DFT results

compound	symmetry	method	result
La2AsBr2	No. 164	r2SCAN+D3(BJ)	calculated density 5.261 g/cc; mean NN distance 3.039 Å; lattice parameter a 4.315 Å; unit-cell edge length c 10.03 Å; mean bond length between the As site and its 6 nearest neighbours 3.007 Å
Au6ZnGa	No. 47	DFT-PBEsol	calculated density 16.70 g/cc; mean NN distance 2.756 Å
RuH3	Pm-3m	DFT (r2SCAN)	calculated density 7.824 g/cc; mean NN distance 1.984 Å; lattice parameter a 2.806 Å; mean bond length between the Ru site and its 12 nearest neighbours 1.984 Å
P4Se2S3	No. 15	r2SCAN+D3(BJ)	calculated density 2.963 g/cc; mean NN distance 2.160 Å; lattice parameter a 9.576 Å; lattice parameter b 11.04 Å; unit-cell edge length c 8.414 Å; cell angle beta (conventional cell) 107.7 deg